First-principles data

crystal & symmetry & case & theory & result \\
\hline
A15 V3Au & Pm-3n & +2.4% biaxial strain in the (001) plane & PBEsol & lowest zone-center optical phonon frequency (negative if imaginary) 68.66 cm^-1 \\
BiSbTe3 & Cm & - & PET-OMAD-S+D3(BJ) (machine-learned potential) & V/N 31.1 A^3/atom \\
LaYO3 & P21/m & - & B3LYP & V/N 19.2 A^3/atom \\
ordered GaAs0.25P0.75 & P-43m & - & r2SCAN & highest Γ-point phonon frequency of the simulation cell 358.0 cm^-1; ΔE_mix vs. F-43m GaP and F-43m GaAs 6.204 meV/atom \\